First-principles data

1. In6P5As (Pm): GFN1-xTB (tight binding) volume 26.8 Å³ per atom
2. FeCoNiAl (P4mm): DFT-PBEsol volume 11.3 Å³ per atom